Calculated properties

- Ru2Al3 (I4/mmm), Ru on Al's site paired with one Al vacancy: RPBE + transition-state theory with r2SCAN vibrations (remark: the same calculation in r2SCAN missed its lab check on diffusion in compounds; its lowest form is Ru vacancy plus 2 × Ru on Al's site; uses lower magnetic states in which it wasn't relaxed) log10 of the basal-plane defect diffusion coefficient in cm²/s at 300 °C -11.6
- the aqueous cleavage of the Si-H bond of Si(OH)-H on an edge of a ten-atom cage cut from silicon and capped with H, as on a (100) face (a cluster model of silicon) by HF2⁻, 3 further explicit waters, etchant at 1 mol/L, associative path: ωB97M-V/C-PCM//B3LYP-D4 (remark: this method missed its lab check; the change with temperature is unreliable) lg(k/s⁻¹) per bond from Eyring theory at 80 °C and c(etchant) = 1 mol/L -1.5
- amorphous Ga2O3, O atom (bonded to 3 Ga; 2.48 Å from the defect) at an O vacancy holding two H (charge +2; as one H on metal and a hydroxyl; the missing O was bonded to 3 Ga; nearest metals Ga at 1.8 Å, Ga at 1.8 Å, Ga at 2.6 Å, Ga at 3.1 Å and Ga at 3.5 Å): LAK on r2SCAN geometries (remark: such values missed their lab check; a learned potential made the glass) NQCC C_Q for ¹⁷O 5.41 MHz
- gaseous GaFBr2: ωB97M-V//r2SCAN+rVV10 (remark: only r2SCAN+rVV10 has a lab check's verdict) E(dimer) − 2E(monomer), per dimer -1.64 eV
- N_O in amorphous Ga-Zn oxide (Ga:Zn = 1:2), at an O site originally bonded to Ga at 1.87 Å, Zn at 1.99 Å, Zn at 2.20 Å, Zn at 2.21 Å: DD-PBE0 (remark: a learned potential made the glass; not checked against measurements, and a related check on crystals missed; one site in one model) O vacancy filling energy relative to ½N2 (q = 0 empty, q = -1 filled, E_F at the CBM, negative if exothermic) -0.75 eV, O vacancy filling energy relative to ½N2 (q = +2 empty, q = -1 filled, E_F at the CBM, negative if exothermic) -3.02 eV
- a-InGaZnO4 obtained at a quenching rate of 3 K ps⁻¹, O atom (bonded to 1 In, 2 Ga and 1 Zn; 3.79 Å from the defect) at an O vacancy holding one H (charge +1; as H on metal; the missing O was bonded to 3 Ga; nearest metals Ga at 1.6 Å, Ga at 2.1 Å, Ga at 2.7 Å, Ga at 2.8 Å and In at 3.3 Å): LAK on r2SCAN geometries (remark: such values missed their lab check; a learned potential made the glass; includes a lasting rearrangement of the glass) NQCC C_Q for ¹⁷O -2.79 MHz
- amorphous HfO2 surface bearing 6.7 OH groups per nm², MoO2Cl2 adsorbed on a full inhibitor layer of acetylacetone (enol) (bound by Hacac + OH* → C5H7O2* + H2O; 3.3 per nm²), less one molecule per cell,, 1.19 nm² cell: transition-state theory on ωB97M-V//r2SCAN+rVV10 (remark: not checked against measurements; one patch of a glass that a learned potential made; with estimated vibrations) molecular desorption activation energy from the local Arrhenius slope at 400 °C 1.27 eV, lg(k_des/s⁻¹), molecular desorption, T = 250 °C 5.7, lg(k_des/s⁻¹), molecular desorption, T = 400 °C 8.4, lg(k_des/s⁻¹), molecular desorption, T = 550 °C 10.1
- the reaction Al(CH3CH(CH2)CH3)2Cl* → Al(CH3CH(CH2)CH3)2* + Cl* on Al/Ir-terminated IrAl(110): r2SCAN+rVV10//rev-vdW-DF2 (remark: this method puts whole depositions too far uphill; an adsorbate has partly split) energy change of the surface reaction, each species adsorbed on its own 0.14 eV
- gas-phase dissociative electron attachment e⁻ + MoO2MeCl → Mo(O)MeCl⁻ + O: ωB97M-V//ωB97X-D3(BJ) (remark: not checked against measurements; unsure, as CCSD(T) disagrees) thermochemical threshold at 0 K 4.51 eV
- HCOOH(ads) → CHOH(ads) + O(ads) on the Ru(10-15) surface: harmonic transition-state theory on rev-vdW-DF2 (remark: this method missed its lab check on barriers) log10 of the rate constant of the forward reaction in s⁻¹ at 200 °C 5.0, log10 of the rate constant of the forward reaction in s⁻¹ at 300 °C 6.3, log10 of the rate constant of the forward reaction in s⁻¹ at 400 °C 7.3, log10 of the reverse rate constant in s⁻¹ at 300 °C, per site at unit coverages 0.4, log10 of the reaction probability per incident gas molecule at 300 °C -0.2
- cleavage of hydrogen from surface-bound SiH2Cl2, with SiHCl2 and H both staying adsorbed, on NiSi2(111) terminated by silicon: harmonic transition-state theory on rev-vdW-DF2 (remark: this method missed its lab check on barriers) log10 of the rate constant of the forward reaction in s⁻¹ at 200 °C 7.4, log10 of the rate constant of the forward reaction in s⁻¹ at 300 °C 8.2, log10 of the rate constant of the forward reaction in s⁻¹ at 400 °C 8.8, log10 of the reverse rate constant in s⁻¹ at 300 °C, per site at unit coverages 2.2, log10 of the reaction probability per incident gas molecule at 300 °C -4.7
- Ge (Fd-3m), ordered alloy with Si on 1 of 2 Ge sites, neutral GeSi cell of symmetry F-43m, in tension along [111], other stresses relaxed: DFT-r2SCAN lateral strain normal to both the tensile axis and [1-10] at 1% elongation -0.1 %, lateral strain normal to both the tensile axis and [1-10] at 2.5% elongation -0.3 %, lateral strain normal to both the tensile axis and [1-10] at 5% elongation -0.6 %, lateral strain normal to both the tensile axis and [1-10] at 7.5% elongation -0.8 %, lateral strain normal to both the tensile axis and [1-10] at 10% elongation -1.0 %, lateral strain normal to both the tensile axis and [1-10] at 12.5% elongation -1.1 %
- slab model of the orthorhombic Pca21 ZrO2 (101) surface (free-standing, 5 cation layers), polar axis c, bare, faces named by its polarization as cut: r2SCAN+rVV10 (remark: not checked against measurements; the film left that phase as it relaxed, and what it became depends on the search) avg. bond length (cation layer no. 1 from the +P surface) 2.078 angstrom, avg. bond length (cation layer no. 2 from the +P surface) 2.103 angstrom, avg. bond length (cation layer no. 3 from the +P surface) 2.121 angstrom, avg. bond length (cation layer no. 4 from the +P surface) 2.104 angstrom, avg. bond length (cation layer no. 5 from the +P surface) 2.078 angstrom
- α-cristobalite SiO2(101) with 4.9 single silanols per nm², etch step (*NH)(*O)2SiF + CH3F(g) → (*NH)(*O)SiF2 + *OCH3 (CH3F breaking the Si-O back bond; NH in place of one of the site's O neighbours), 1.63 nm² cell: rev-vdW-DF2//r2SCAN+rVV10 (remark: not checked against measurements) energy change on adsorption of the intact reactant (negative if bound) -0.42 eV, relative energy of the product (separated reactants = 0) 1.11 eV, ΔE_rxn (separated reactants → product, best site found) 0.35 eV
- Si-Cl hydrolysis of SiH(SiH3)2-Cl by H2O (halogen-etched Si cluster model, aqueous), 3 further explicit waters, in pure water, associative path: ωB97M-V/C-PCM//B3LYP-D4 (remark: this method missed its lab check; the change with temperature is unreliable; rough, as its top isn't a saddle) log10 of the reaction rate per bond in 1/s from the Eyring equation for pure water at 80 °C 6.6, log10 of the reaction rate per bond in 1/s from the Eyring equation for pure water at 160 °C 6.5
- θ-CuAl2 (101)[010] symmetric tilt grain boundary with P replacing Cu, 4.34 solute atoms per nm²: DFT-r2SCAN (remark: a lower structure of the clean boundary exists; the solute's site lies off the boundary plane; the solute changed the boundary's structure) shortest P–Al interatomic distance 2.42 angstrom, shortest P–Cu interatomic distance 2.46 angstrom, Q_Bader of solute P -2.06 e, normal expansion relative to the clean grain boundary 0.48 angstrom